Relaxed structures from a DFT study of S on P's site at the P core of the 90° Shockley partial in InP (F-43m)

They can include metastable forms and reference structures, such as a clean host or a free molecule. Learned potentials proposed many of the starting structures, and made any amorphous part.

The defect in the dipole's cell (In288P287S, net moment 1 μB), relaxed in r2SCAN:
576
Lattice="20.4103 -20.5032 0.021 22.9027 20.5032 -0.0398 0 0 16.707" pbc="T T T"
P 11.417 -10.672 0.024
P 18.676 -10.679 0.006
In 21.092 -9.824 0.004
P 21.143 -7.263 0.005
P 28.307 -7.263 0.002
In 8.952 -6.366 0.016
In 23.552 -6.397 0.004
In 30.707 -6.439 0.01
P 30.794 -3.873 0.038
P 8.85 -3.811 0.015
P 23.705 -3.836 0.002
In 3.962 -2.977 0.006
In 18.931 -2.988 0
In 26.113 -2.957 0.002
P 19.358 -0.454 -0.005
In 1.104 0.427 0.004
In 8.181 0.406 0.035
P 36.872 2.92 0.004
P 22.07 2.989 -0.006
In 17.374 3.895 -0.003
In 24.486 3.866 -0.003
P 31.885 6.346 0.046
P 17.44 6.439 0.001
P 24.598 6.422 -0.003
In 34.305 7.247 -0.003
In 19.831 7.277 -0.006
In 27.019 7.268 0.007
P 12.646 9.788 -0.018
P 19.844 9.829 -0.005
P 27.053 9.829 -0.005
In 15.054 10.575 0
In 22.239 10.692 -0.012
In 29.474 10.685 0.009
P 15.043 13.125 0.008
P 29.441 13.247 -0.015
P 22.186 13.25 -0.024
In 17.42 14 -0.029
In 24.59 14.107 -0.024
P 3.528 -0.44 0.068
In 31.873 3.761 0.133
In 33.187 -3.069 0.2
In 14.537 0.592 0.199
P 33.919 -0.65 0.897
In 12.049 0.595 1.465
P 35.987 -0.665 1.748
P 12.753 -3.719 1.929
In 12.674 -6.298 2.03
In 25.381 0.448 2.004
In 40.839 0.446 2.041
P 11.421 3.039 2.014
In 6.753 3.899 2.032
In 13.783 3.939 2.047
In 9.064 7.284 2.029
In 23.221 17.513 2.047
P 22.833 20.058 2.047
P 17.621 -17.51 2.091
In 20.033 -16.648 2.095
P 19.913 -14.095 2.093
P 27.082 -14.056 2.067
In 15.029 -13.269 2.1
In 22.32 -13.24 2.092
P 15.037 -10.689 2.094
P 22.29 -10.683 2.089
P 29.449 -10.674 2.076
In 31.857 -9.897 2.086
In 10.216 -9.763 2.117
In 17.465 -9.825 2.096
In 24.689 -9.818 2.09
P 17.52 -7.259 2.1
P 24.73 -7.263 2.089
P 31.845 -7.348 2.091
P 10.232 -7.177 2.103
In 34.264 -6.691 2.14
In 19.947 -6.405 2.094
In 27.129 -6.414 2.09
P 27.245 -3.858 2.087
P 5.221 -3.815 2.105
P 20.103 -3.845 2.1
In 36.59 -3.143 2.054
In 22.528 -2.968 2.085
In 29.638 -3.021 2.129
In 7.645 -2.913 2.141
In 15.28 -2.93 2.06
P 30.057 -0.488 2.054
P 15.9 -0.443 2.117
P 22.941 -0.427 2.063
In 4.78 0.432 2.132
In 18.273 0.422 2.11
P 4.39 2.979 2.071
P 18.505 2.979 2.084
P 25.709 2.994 2.071
In 35.53 3.715 2.087
In 28.165 3.825 2.089
In 20.897 3.851 2.087
P 35.507 6.313 2.072
P 21.005 6.409 2.085
P 28.243 6.394 2.088
P 13.838 6.474 2.079
In 30.679 7.236 2.135
In 16.245 7.254 2.091
In 23.405 7.279 2.087
P 16.246 9.802 2.105
P 23.438 9.839 2.079
P 30.708 9.819 2.097
In 18.638 10.65 2.085
In 25.849 10.7 2.082
P 18.593 13.205 2.081
P 25.813 13.261 2.069
In 20.978 14.083 2.068
In 28.23 14.128 2.076
P 20.831 16.639 2.051
S 34.24 -4.123 2.267
P 7.233 -0.375 2.254
P 33.041 2.838 2.259
In 32.391 0.348 2.735
P 12.314 -0.419 3.855
In 37.068 0.421 4.009
In 11.644 -2.885 4.089
P 26.429 -0.434 4.143
P 39.55 -0.442 4.057
In 28.815 0.435 4.087
P 14.92 2.971 4.12
P 7.872 3.107 4.142
In 39.284 3.836 4.131
In 10.263 3.94 4.112
P 10.255 6.483 4.119
P 24.434 16.649 4.137
In 19.619 17.523 4.12
P 21.228 -17.517 4.181
In 23.629 -16.656 4.184
P 16.276 -14.107 4.182
P 23.51 -14.101 4.18
In 18.697 -13.248 4.18
In 25.905 -13.241 4.173
P 11.422 -10.68 4.196
P 18.679 -10.688 4.178
P 25.867 -10.686 4.175
In 13.835 -9.767 4.173
In 21.093 -9.831 4.177
In 28.263 -9.848 4.17
P 21.145 -7.273 4.176
P 28.282 -7.302 4.173
P 13.862 -7.183 4.152
In 30.689 -6.524 4.194
In 16.313 -6.366 4.184
In 23.55 -6.401 4.174
In 9.032 -6.236 4.194
P 30.765 -4 4.163
P 37.673 -3.915 4.195
P 16.432 -3.803 4.191
P 23.693 -3.846 4.172
P 9.065 -3.63 4.199
In 3.937 -2.988 4.183
In 18.9 -2.968 4.18
In 26.098 -2.982 4.172
P 3.533 -0.446 4.174
P 19.355 -0.436 4.237
In 1.131 0.436 4.151
In 14.711 0.397 4.194
In 21.783 0.435 4.181
P 22.087 2.986 4.169
P 29.357 2.954 4.2
P 36.844 2.966 4.152
In 17.309 3.825 4.164
In 24.505 3.856 4.164
P 31.882 6.343 4.244
P 17.409 6.385 4.177
P 24.617 6.419 4.167
In 19.804 7.244 4.172
In 34.308 7.236 4.165
In 12.652 7.288 4.166
In 27.036 7.283 4.171
P 12.64 9.83 4.17
P 19.83 9.801 4.17
P 27.081 9.852 4.165
In 15.05 10.609 4.201
In 22.225 10.674 4.167
In 29.504 10.733 4.175
P 15.027 13.159 4.243
P 22.176 13.233 4.157
P 29.511 13.314 4.157
In 17.402 14.032 4.171
In 24.579 14.094 4.154
In 31.859 3.758 4.334
In 33.023 -2.89 4.431
In 8.357 0.589 4.382
P 32.147 -0.557 5.226
In 10.841 0.588 5.653
P 30.066 -0.555 6.082
In 40.812 0.432 6.147
In 29.617 -3.081 6.224
P 36.098 -0.492 6.15
P 11.428 3.038 6.175
In 13.819 3.855 6.222
P 13.833 6.414 6.236
In 9.064 7.279 6.22
P 25.804 13.243 6.24
In 20.973 14.093 6.239
In 28.219 14.105 6.239
P 20.822 16.652 6.21
In 23.214 17.524 6.218
P 22.843 20.074 6.192
P 17.597 -17.518 6.262
In 20.017 -16.661 6.267
P 19.903 -14.103 6.271
P 27.081 -14.063 6.274
In 15.075 -13.217 6.27
In 22.312 -13.249 6.269
P 15.056 -10.652 6.258
P 22.282 -10.69 6.268
P 29.45 -10.676 6.26
In 31.851 -9.874 6.284
In 10.219 -9.766 6.282
In 17.483 -9.813 6.265
In 24.681 -9.824 6.259
P 17.533 -7.254 6.258
P 24.719 -7.27 6.263
P 31.842 -7.333 6.296
P 10.233 -7.179 6.279
In 34.221 -6.508 6.341
In 19.957 -6.405 6.263
In 27.12 -6.435 6.262
In 12.673 -6.3 6.264
P 20.107 -3.85 6.258
P 27.224 -3.883 6.262
P 5.2 -3.845 6.26
P 12.741 -3.716 6.27
In 22.529 -2.978 6.262
In 36.49 -3.037 6.279
In 7.612 -2.92 6.264
In 15.248 -2.914 6.302
P 6.988 -0.433 6.315
P 22.937 -0.439 6.268
In 4.621 0.426 6.296
In 18.114 0.428 6.31
In 25.339 0.462 6.261
P 4.38 2.984 6.258
P 18.483 2.973 6.256
P 25.69 3.005 6.264
In 20.889 3.836 6.253
In 6.753 3.889 6.258
In 28.13 3.861 6.263
In 35.641 3.856 6.286
P 21.002 6.397 6.257
P 28.232 6.421 6.269
P 35.561 6.414 6.256
In 16.228 7.242 6.265
In 23.405 7.264 6.254
In 30.665 7.264 6.307
P 16.242 9.794 6.285
P 23.436 9.825 6.252
P 30.703 9.839 6.27
In 18.636 10.643 6.257
In 25.847 10.683 6.252
P 18.594 13.196 6.253
P 34.177 -3.971 6.42
P 15.654 -0.377 6.418
P 33.223 2.973 6.451
In 33.819 0.493 6.842
P 10.57 -0.436 8.029
In 37.356 0.407 8.17
In 29.014 0.466 8.249
In 25.894 -13.199 8.347
P 25.874 -10.65 8.35
In 28.277 -9.815 8.345
P 13.896 -7.23 8.329
P 37.697 -3.93 8.336
P 16.485 -3.844 8.348
In 26.104 -2.961 8.344
In 11.27 -2.904 8.261
P 19.355 -0.456 8.348
P 39.743 -0.453 8.281
P 26.56 -0.425 8.31
In 21.756 0.439 8.337
P 7.93 2.982 8.323
P 22.071 2.987 8.347
P 29.37 2.999 8.347
P 14.999 3.105 8.334
In 10.29 3.894 8.275
In 17.375 3.896 8.348
In 39.29 3.854 8.326
P 10.252 6.442 8.3
In 12.654 7.248 8.323
In 19.834 7.277 8.346
In 34.304 7.254 8.35
P 12.647 9.791 8.332
P 19.844 9.829 8.347
P 27.055 9.83 8.348
In 22.239 10.692 8.339
P 29.442 13.248 8.337
P 22.185 13.25 8.328
In 17.39 14.026 8.334
In 24.589 14.106 8.327
P 24.45 16.662 8.305
In 19.64 17.497 8.313
P 21.215 -17.521 8.357
In 23.613 -16.657 8.361
P 16.281 -14.09 8.363
P 23.51 -14.098 8.357
In 18.702 -13.237 8.362
P 11.418 -10.666 8.378
P 18.677 -10.676 8.359
In 13.844 -9.799 8.354
In 21.093 -9.823 8.356
P 21.141 -7.263 8.357
P 28.306 -7.26 8.353
In 8.953 -6.366 8.37
In 16.337 -6.397 8.352
In 23.55 -6.399 8.353
In 30.703 -6.417 8.372
P 30.784 -3.853 8.359
P 8.851 -3.811 8.368
P 23.698 -3.84 8.352
In 3.962 -2.978 8.355
In 18.931 -2.99 8.354
P 3.529 -0.44 8.418
In 1.106 0.428 8.353
In 8.181 0.406 8.388
P 36.877 2.94 8.352
In 24.489 3.863 8.351
P 17.442 6.44 8.351
P 24.601 6.419 8.351
P 31.879 6.368 8.4
In 27.02 7.269 8.36
In 15.039 10.628 8.37
In 29.475 10.685 8.361
P 15.004 13.179 8.406
In 31.851 3.79 8.481
In 33.19 -3.079 8.598
In 14.54 0.591 8.55
P 33.929 -0.612 9.256
In 12.05 0.595 9.816
P 36.002 -0.627 10.097
P 12.753 -3.719 10.283
P 17.623 -17.506 10.444
In 20.034 -16.647 10.448
P 19.913 -14.094 10.447
P 27.08 -14.06 10.42
In 22.319 -13.24 10.445
P 15.037 -10.687 10.448
P 22.287 -10.684 10.442
P 29.447 -10.68 10.428
In 31.856 -9.9 10.434
In 17.465 -9.825 10.449
In 24.686 -9.82 10.442
P 31.845 -7.361 10.436
P 24.723 -7.265 10.441
In 19.947 -6.407 10.448
In 27.122 -6.418 10.437
In 12.674 -6.297 10.385
P 27.23 -3.861 10.434
In 36.516 -3.139 10.436
In 22.526 -2.971 10.44
In 29.623 -3.026 10.444
In 15.28 -2.93 10.414
P 30.02 -0.483 10.379
P 22.909 -0.428 10.434
In 25.336 0.451 10.385
In 40.851 0.451 10.39
P 4.388 2.977 10.424
P 11.421 3.039 10.366
P 18.506 2.976 10.434
P 25.699 2.996 10.435
In 35.538 3.721 10.437
In 20.898 3.849 10.44
In 6.752 3.896 10.384
In 13.784 3.939 10.399
P 35.506 6.318 10.425
P 21.007 6.407 10.436
P 13.839 6.474 10.431
In 9.063 7.28 10.381
In 16.244 7.257 10.438
In 23.407 7.279 10.439
P 16.247 9.804 10.449
P 23.44 9.839 10.43
In 18.637 10.657 10.435
In 25.85 10.7 10.435
P 18.589 13.21 10.428
P 25.814 13.262 10.42
In 20.974 14.084 10.418
In 28.231 14.128 10.428
P 20.842 16.64 10.398
In 23.228 17.512 10.396
P 22.842 20.057 10.398
In 15.029 -13.267 10.453
In 10.217 -9.762 10.472
P 17.519 -7.259 10.454
P 10.233 -7.176 10.457
In 34.226 -6.541 10.544
P 5.22 -3.815 10.456
P 20.101 -3.847 10.455
In 7.645 -2.913 10.493
P 15.9 -0.443 10.472
In 4.78 0.431 10.484
In 18.273 0.42 10.464
In 28.151 3.842 10.453
P 28.237 6.407 10.451
In 30.674 7.245 10.494
P 30.706 9.826 10.453
P 7.233 -0.376 10.606
P 33.026 2.885 10.611
P 34.168 -4.003 10.725
In 32.332 0.417 10.992
P 12.313 -0.419 12.208
In 37.092 0.427 12.334
In 11.643 -2.885 12.442
P 39.57 -0.438 12.406
In 28.822 0.427 12.422
P 21.225 -17.519 12.535
In 23.626 -16.66 12.537
P 16.275 -14.105 12.535
P 23.505 -14.107 12.533
In 25.9 -13.252 12.526
In 18.697 -13.247 12.533
P 18.678 -10.688 12.532
P 25.853 -10.699 12.528
In 28.25 -9.873 12.521
In 13.835 -9.769 12.528
In 21.092 -9.831 12.531
P 21.144 -7.273 12.531
P 28.248 -7.331 12.527
P 13.862 -7.185 12.506
In 30.658 -6.593 12.528
In 16.313 -6.367 12.538
In 23.548 -6.402 12.528
In 9.031 -6.235 12.548
P 30.638 -4.07 12.518
P 37.713 -3.912 12.53
P 16.432 -3.804 12.546
P 23.695 -3.847 12.528
In 3.94 -2.989 12.536
In 18.9 -2.969 12.537
In 26.1 -2.984 12.525
P 3.535 -0.447 12.528
P 26.436 -0.436 12.504
In 1.132 0.434 12.505
In 14.709 0.397 12.548
P 14.919 2.97 12.473
P 22.082 2.987 12.527
P 36.847 2.969 12.505
P 7.871 3.105 12.495
In 17.31 3.821 12.513
In 39.286 3.839 12.485
In 10.262 3.937 12.464
In 24.498 3.862 12.523
P 17.411 6.379 12.521
P 24.614 6.424 12.525
P 10.254 6.48 12.471
In 19.804 7.242 12.521
In 34.309 7.233 12.523
In 12.651 7.283 12.518
In 27.031 7.29 12.533
P 12.641 9.824 12.52
P 19.833 9.799 12.516
P 27.079 9.858 12.522
In 15.051 10.602 12.544
In 22.227 10.674 12.518
In 29.503 10.735 12.533
P 22.18 13.232 12.504
P 29.51 13.316 12.513
In 17.399 14.037 12.521
In 24.581 14.095 12.505
P 24.438 16.649 12.49
In 19.645 17.527 12.472
P 11.422 -10.682 12.551
P 9.064 -3.63 12.553
P 19.345 -0.436 12.598
In 21.769 0.437 12.552
P 29.351 2.949 12.556
P 31.878 6.349 12.603
P 15.033 13.143 12.58
In 8.355 0.587 12.735
In 31.845 3.768 12.698
In 32.927 -3.127 12.804
P 32.25 -0.644 13.47
In 10.84 0.587 14.007
P 30.183 -0.631 14.327
P 36.129 -0.506 14.477
In 40.816 0.432 14.5
P 11.427 3.036 14.529
P 22.846 20.073 14.548
P 17.596 -17.52 14.617
In 20.016 -16.662 14.622
P 19.901 -14.105 14.625
P 27.079 -14.067 14.628
In 22.31 -13.251 14.623
In 15.069 -13.226 14.624
P 15.053 -10.659 14.612
P 22.279 -10.692 14.622
P 29.448 -10.682 14.612
In 31.853 -9.888 14.634
In 10.218 -9.768 14.637
In 17.48 -9.816 14.619
In 24.677 -9.828 14.613
P 17.533 -7.257 14.612
P 24.712 -7.274 14.619
P 31.842 -7.345 14.64
P 10.232 -7.181 14.633
In 19.957 -6.405 14.618
In 27.113 -6.447 14.619
In 12.672 -6.301 14.618
P 20.11 -3.85 14.613
P 27.207 -3.893 14.627
P 5.2 -3.844 14.616
P 12.74 -3.717 14.624
In 29.602 -3.125 14.604
In 22.534 -2.977 14.619
In 36.516 -3.047 14.589
In 7.612 -2.92 14.619
P 22.95 -0.438 14.627
In 25.356 0.461 14.621
P 4.378 2.982 14.612
P 18.48 2.974 14.611
P 25.687 3.006 14.62
In 20.885 3.839 14.609
In 35.634 3.832 14.639
In 6.753 3.886 14.611
In 13.817 3.853 14.576
In 28.128 3.856 14.617
P 13.832 6.411 14.59
P 20.998 6.4 14.611
P 28.232 6.416 14.625
P 35.556 6.395 14.612
In 16.232 7.223 14.611
In 9.063 7.273 14.573
In 23.401 7.268 14.61
P 16.253 9.771 14.62
P 23.434 9.829 14.607
P 30.702 9.836 14.627
In 18.642 10.634 14.605
In 25.844 10.687 14.609
P 18.608 13.186 14.591
P 25.803 13.246 14.595
In 20.983 14.09 14.588
In 28.219 14.107 14.594
P 20.838 16.649 14.564
In 23.226 17.524 14.575
In 34.233 -6.553 14.675
In 15.247 -2.915 14.656
P 6.987 -0.433 14.67
In 4.62 0.424 14.652
In 18.107 0.429 14.67
In 30.665 7.261 14.67
P 34.209 -4.008 14.791
P 15.648 -0.378 14.774
P 33.216 2.926 14.793
In 33.842 0.444 15.161
P 10.569 -0.437 16.383
In 37.349 0.386 16.526
In 11.269 -2.904 16.614
P 39.74 -0.46 16.634
P 26.647 -0.43 16.632
In 29.137 0.433 16.588
In 10.289 3.892 16.629
P 21.215 -17.521 16.712
In 23.613 -16.658 16.716
P 16.277 -14.098 16.717
P 23.51 -14.098 16.711
In 18.698 -13.241 16.715
In 25.893 -13.2 16.7
P 25.874 -10.651 16.703
In 13.843 -9.802 16.707
In 28.277 -9.819 16.697
P 13.895 -7.232 16.683
In 16.336 -6.398 16.705
P 37.706 -3.955 16.656
P 16.486 -3.844 16.701
In 21.76 0.44 16.691
P 7.929 2.982 16.677
P 29.392 2.976 16.682
P 14.998 3.105 16.689
In 39.285 3.845 16.681
P 10.25 6.44 16.655
In 12.652 7.243 16.678
P 24.451 16.663 16.667
In 19.651 17.49 16.66
